Compound  Space group  System  Method  Volume [Å^3/atom]
Mg3Y  Pm-3m  -  DFT (PBEsol)  24.8
FeSi-type RuGe  -  -  HSE06 hybrid DFT  14.1
MgNbCo2  P4/mmm  -  AM05  13.9
InAl5P6  C222  -  GFN1-xTB (tight binding)  22.3
Zn4STe3  R3m  -  PET-OMAD-S (machine-learned potential)  25.7
MnTaGaC  P-3m1  -  MACE-MPA-0 (machine-learned potential)  12.7
TiRuWN3  P-6  -  MS-B86bl  9.9
Cd2SSe  Pmc2_1  -  PET-OMat-S+D3(BJ) (machine-learned potential)  26.9
SrZn2GeSi  Fmm2  -  PET-OMAD-S (machine-learned potential)  19.1
Ga3B4P7  I-4m2  at 1.5 GPa  HSE06 hybrid DFT  14.8
InGaSb2Se2  Pm  -  SCAN+rVV10  31.3
Hg4ZnSeTe4  R3m  -  Stillinger-Weber (force field)  31.4
Sc2TiB6  P6/mmm  -  PET-OMAD-S (machine-learned potential)  9.3
NbTaGe  Fmmm  -  HSE06 hybrid DFT  17.1
PbCdSn2Te4  P2/m  -1.6% [001] uniaxial strain  DFT (PBEsol)  30.5
TiMo7  P4/mmm  -  PET-OMat-S (machine-learned potential)  15.7